Computed values

crystal & symmetry & case & theory & result \\
\hline
BaCeN2 & R-3m & - & r2SCAN, with faces that PET-OMat relaxed and DFT didn't & formation energy of a 5 nm particle, from slabs that a learned potential alone relaxed -1.186 eV per atom \\
Zr6CCl12 & R-3 & - & HSE06 & calculated least direct gap 1.05 eV \\
Mo5SiSb2 & I4/mcm & compare: mixture & LDA against the same mixture & energy in LDA above the mixture of its competing phases 222 meV per atom \\
ordered GaTe0.5Se0.5 & R3m & - & rev-vdW-DF2 & volume 28.0 Å³ per atom \\